Simulation summary

MS1 predicts that a (001)-oriented surface of InWO4 in P21/c (10.6 Å film) has an ionization energy of 6.0 eV. DFT (LDA) gives a free-standing 2D crystal of VNICl3 in P-1 (1 layer) an ionization energy of 6.8 eV. MVS predicts that a (11-20)-oriented surface of B4PAs2Sb in R3m (6.8 Å film) has an ionization energy of 5.5 eV. DFT-HSE06 predicts that a free-standing 2D crystal of Pt3HfSe8 has an ionization energy of 5.7 eV. TM gives a thin film exposing the (11-20) face of BiTlNaRb (about 11 Å thick (on the ordered crystal's own axes)) an ionization energy of 2.9 eV. DFT-r2SCAN predicts that a (11-20)-oriented surface of AlCrF6 in R-3 (9.9 Å film) has an ionization energy of 8.4 eV. DFT (LDA) gives a (001)-oriented surface of perovskite GaYO3 in Pnma (10.5 Å film) an ionization energy of 6.5 eV. TASK gives a free-standing 2D crystal of PbAt2 in R-3m (1 layer) an ionization energy of 6.2 eV. DFT (LDA) gives a (010)-oriented surface of SnHfGe2O8 in Cmmm (9.9 Å film) an ionization energy of 7.3 eV. DFT-HSE06 predicts that the (100) surface of K5H3F2 in C2/m (11.1 Å film) has an ionization energy of 3.5 eV. DFT-r2SCAN predicts that a neutral Mo-on-W antisite in a sheet of WMoSeTe3 (36-atom cell) (remark: doubtful) has an ionization energy of 5.2 eV. DFT-PBEsol predicts that a sheet of SnS has an ionization energy of 4.5 eV.